Calculated properties

Ga6AlInO12 (P1) was studied in PBE (remark: doubtful: it includes the strain energy of another functional's geometry), where its energy of mixing from Ga3AlO6 and Ga3InO6 in the Cm structure equals -19.25 meV/atom.